formula; system; theory; remark; result
bond scission SiH2Cl2* → SiH2Cl* + Cl* on the δ-Ni2Si(100) slab (b < a < c) terminated in Ni and precovered with 22.9 Ni per nm²; lateral cell area: 1.05 nm²; harmonic transition-state theory on RPBE//rev-vdW-DF2; "the path may rise further; only an estimate, as no saddle converged; further bonds break past the saddle"; "log10 of the reverse reaction rate per site in s⁻¹ at unit coverages and 300 °C -6.7; log10 of the reactive uptake coefficient per gas-surface collision at T = 300 °C -4.8"
AlH(CH3)2* dissociation into Al(CH3)2* and H* on Al-terminated RuAl(100) with 16.7 preadsorbed O atoms per nm²; lateral cell area: 1.07 nm²; harmonic transition-state theory on r2SCAN+rVV10//rev-vdW-DF2; "the same calculation in rev-vdW-DF2 missed its lab check on clean surfaces' barriers; the surface itself rearranges; the layer rearranges into a lower form than its reference; an adsorbed state may be short-lived; the layer has a lower arrangement that the search missed; only an estimate, as no saddle converged; may be too fast, as any rise to the separated fragments isn't counted"; log10 of the reverse reaction rate per site in s⁻¹ at unit coverages and 300 °C -4.2
the reaction H2O2* + O* → OOH* + OH* on Mo(110) precovered with 10.7 O per nm²; 1.12 nm² cell; harmonic transition-state theory on rev-vdW-DF2; "this method missed its lab check on clean surfaces' barriers; a bond is so stretched that an adsorbate may be little more than its pieces; a pose with a barely broken bond is lower; includes a transfer of charge that depends on the cell, and is probably overstated; an adsorbed state may be short-lived; the layer has a lower arrangement that the search missed; the layer rearranges into a higher form than its reference, and a lower one may exist; only an estimate, as no saddle converged"; log10 of the reverse reaction rate per site in s⁻¹ at unit coverages and 300 °C 2.9
the reaction CH3C(CH2)CH2* → CH3C(CH)CH2* + H* on Al/Cu-terminated θ-CuAl2(101); -; harmonic transition-state theory on r2SCAN+rVV10//rev-vdW-DF2; the same calculation in rev-vdW-DF2 missed its lab check on barriers; log10 of the reverse reaction rate per site in s⁻¹ at unit coverages and 300 °C 5.0
the reaction cyclo[CH(O)CHCH2CH2CHCH]* + O* → cyclo[CH(O)CHCHCH2CHCH]* + OH* on Rh(100); -; harmonic transition-state theory on rev-vdW-DF2; "this method missed its lab check on barriers; a lower minimum than the products' lies just after the saddle"; log10 of the reverse reaction rate per site in s⁻¹ at unit coverages and 300 °C -1.8
reaction CH4* → CH3* + H* on Ru/Si-terminated CsCl-type RuSi(110) precovered with 8.2 CH3 per nm²; lateral cell area: 0.97 nm²; harmonic transition-state theory on r2SCAN+rVV10//rev-vdW-DF2; "the same calculation in rev-vdW-DF2 missed its lab check on clean surfaces' barriers; the surface itself rearranges; the layer rearranges into a higher form than its reference, and a lower one may exist; the barrier may be too high, as the path starts above the reactants' lowest state"; log10 of the reverse reaction rate per site in s⁻¹ at unit coverages and 300 °C 10.7
the reaction SiH2Cl2* → SiH2Cl* + Cl* on Si-terminated Mo3Si(110) precovered with 8.9 Cl per nm²; 1.35 nm² cell; harmonic transition-state theory on rev-vdW-DF2; "this method missed its lab check on clean surfaces' barriers; the layer rearranges into a higher form than its reference, and a lower one may exist; DFT didn't follow the whole path"; "log10 of the reverse reaction rate per site in s⁻¹ at unit coverages and 300 °C 4.1; log10 of the reactive sticking probability at 300 °C, assuming no blocking by the layer -28.4"
the reaction Mo(NH3)P(PF3)* → MoP(PF3)* + NH3* on Mo/N-terminated β-Mo2N(001); -; harmonic transition-state theory on optB88-vdW//rev-vdW-DF2; "the same calculation in rev-vdW-DF2 missed its lab check on barriers; the program warned about an electronic state"; log10 of the reverse reaction rate per site in s⁻¹ at unit coverages and 300 °C 8.1
reaction [CH3][N]1[SiH2]2[N]([CH3])[C]12[CH3]* → cyclo[C(CH3)N(CH3)SiH2N(CH3)]* on Ni/Si-terminated NiSi(010) (axes b < a < c); -; harmonic transition-state theory on rev-vdW-DF2; "this method missed its lab check on barriers; further bonds break past the saddle"; base-10 logarithm of the reverse reaction rate constant in s⁻¹ at 300 °C 7.4
SiH4(ads) → SiH3(ads) + H(ads) on Si-terminated IrSi(011), axes b < a < c, at an F precoverage of 5.7 nm⁻²; lateral cell area: 1.57 nm²; harmonic transition-state theory on rev-vdW-DF2; "this method missed its lab check on clean surfaces' barriers; the surface itself rearranges; an adsorbed state may be short-lived; the layer rearranges into a lower form than its reference; the layer has a lower arrangement that the search missed; the saddle has no imaginary mode on a rigid slab; may be too fast, as any rise to the separated fragments isn't counted"; log10 of the reverse reaction rate per site in s⁻¹ at unit coverages and 300 °C 4.0
reaction of adsorbed MoCl4 with adsorbed Si to form adsorbed MoCl3 and adsorbed SiCl on the Si-terminated (110) facet of Mo5Si3; -; harmonic transition-state theory on rev-vdW-DF2; "this method missed its lab check on barriers; the barrier may be far too high, as the path may not begin at the reactant's lowest pose; the path may not begin at the reactant's pose"; log10 of the reverse reaction rate per site in s⁻¹ at unit coverages and 300 °C -4.7
dissociation of adsorbed Si2H6 into 2 SiH3* on Co/Si-terminated CoSi(100) precovered with 3.4 CH2CHCH2 nm⁻²; lateral cell area: 1.17 nm²; harmonic transition-state theory on RPBE//rev-vdW-DF2; "the layer rearranges into a higher form than its reference, and a lower one may exist; only an estimate, as no saddle converged"; "log10 of the reverse reaction rate per site in s⁻¹ at unit coverages and 300 °C 3.6; log10 of the reactive sticking probability at 300 °C, assuming no blocking by the layer -16.2"
the reaction PtF6* + Si(CH3)3* → PtF5* + SiF(CH3)3* on Pt(111); -; harmonic transition-state theory on RPBE//rev-vdW-DF2; "the saddle is only one stage's, and another may be higher; DFT didn't follow the whole path"; log10 of the reverse reaction rate per site in s⁻¹ at unit coverages and 300 °C -8.1
reaction Si3H8* → SiH3SiH2SiH2* + H* on Si-terminated tetragonal MoSi2(112) precovered with 3.6 (Cp) per nm²; lateral cell area: 1.65 nm²; harmonic transition-state theory on RPBE//rev-vdW-DF2; "the layer rearranges into a higher form than its reference, and a lower one may exist; the search may have missed a lower arrangement of the layer"; "log10 of the reverse reaction rate per site in s⁻¹ at unit coverages and 300 °C 3.5; log10 of the reactive sticking probability at 300 °C, assuming no blocking by the layer -23.1"
Si3H8* dissociation into SiH3SiHSiH3* and H* on the Si-terminated (112) surface of tetragonal WSi2 with 12.9 preadsorbed O atoms per nm²; lateral cell area: 1.24 nm²; harmonic transition-state theory on rev-vdW-DF2; "this method missed its lab check on clean surfaces' barriers; the surface itself rearranges; may include a further rebuilding of the surface"; "log10 of the reverse reaction rate per site in s⁻¹ at unit coverages and 300 °C -0.4; log10 of the reactive sticking probability at 300 °C, assuming no blocking by the layer -9.8"
the reaction Co(tmeda)(C2H5)Cl* + H* → Co(tmeda)Cl* + C2H6* on Co(0001); tmeda: tetramethylethylenediamine; harmonic transition-state theory on RPBE//rev-vdW-DF2; "a pose with a barely broken bond is lower; the barrier may be far too high, as the path may not begin at the reactant's lowest pose; further bonds break past the saddle"; log10 of the reverse reaction rate per site in s⁻¹ at unit coverages and 300 °C -10.3
the reaction O2* → 2 O* on Ru(0001) precovered with 2.9 PF3 per nm²; 1.02 nm² cell; harmonic transition-state theory on rev-vdW-DF2; "this method missed its lab check on clean surfaces' barriers; the saddle is mainly another motion than the bond's breaking"; log10 of the reverse reaction rate per site in s⁻¹ at unit coverages and 300 °C -21.5
the reaction H2* → 2 H* on Ir(211) precovered with 9.1 O per nm²; 1.09 nm² cell; harmonic transition-state theory on optB88-vdW//rev-vdW-DF2; "the same calculation in rev-vdW-DF2 missed its lab check on clean surfaces' barriers; the layer rearranges into a lower form than its reference; the layer has a lower arrangement that the search missed; the search may have missed a lower arrangement of the layer; the saddle is mainly another motion than the bond's breaking"; log10 of the reverse reaction rate per site in s⁻¹ at unit coverages and 300 °C 8.8
surface step AlH(CH3)2(ads) → AlH(CH3)(ads) + CH3(ads) on Al/Ni-terminated NiAl(110) with a preadsorbed Cl coverage of 7.5 nm⁻²; lateral cell area: 0.94 nm²; harmonic transition-state theory on r2SCAN+rVV10//rev-vdW-DF2; the same calculation in rev-vdW-DF2 missed its lab check on clean surfaces' barriers; "log10 of the reverse reaction rate per site in s⁻¹ at unit coverages and 300 °C 4.7; log10 of the reactive sticking probability at 300 °C, assuming no blocking by the layer 0.0"
reaction Cu(CH3C(O)CHC(CH2)O)(P(CH3)3)* → Cu(P(CH3)3)* + CH3C(O)CHC(CH2)O* on Al/Cu-terminated η2-CuAl(001) (axes b < c < a); -; harmonic transition-state theory on r2SCAN+rVV10//rev-vdW-DF2; the same calculation in rev-vdW-DF2 missed its lab check on barriers; log10 of the reverse reaction rate per site in s⁻¹ at unit coverages and 300 °C 8.3
reaction SiH2I2* → SiH2I* + I* on Si-terminated MnP-type RhSi(011) (axes b < a < c) precovered with 4.4 PF3 per nm²; lateral cell area: 1.58 nm²; harmonic transition-state theory on RPBE//rev-vdW-DF2; -; "log10 of the reverse reaction rate per site in s⁻¹ at unit coverages and 300 °C 0.3; log10 of the reactive sticking probability at 300 °C, assuming no blocking by the layer -27.9"
the reaction Ti(NH3)CpCl2* → Ti(NH3)CpCl* + Cl* on N/Ti-terminated TiN(100); -; harmonic transition-state theory on rev-vdW-DF2; "this method missed its lab check on barriers; a lower minimum than the products' lies just after the saddle"; log10 of the reverse reaction rate per site in s⁻¹ at unit coverages and 300 °C 9.8
reaction of Co(tmeda)Cl2* with AlCl3* to form Co(tmeda)Cl* and AlCl4* on Al/Co-terminated CoAl(110); tmeda: tetramethylethylenediamine; harmonic transition-state theory on RPBE//rev-vdW-DF2; "a bond is so stretched that an adsorbate may be little more than its pieces; the program warned about an electronic state; only an estimate, as no saddle converged; further bonds break past the saddle"; log10 of the reverse reaction rate per site in s⁻¹ at unit coverages and 300 °C -2.7
reaction TaHCp2(NH)* → TaHCp2* + NH* on N-terminated ε-TaN(10-11); -; harmonic transition-state theory on rev-vdW-DF2; "this method missed its lab check on barriers; an adsorbate's ring lies on the surface, and has nearly left its metal"; log10 of the reverse reaction rate per site in s⁻¹ at unit coverages and 300 °C 2.5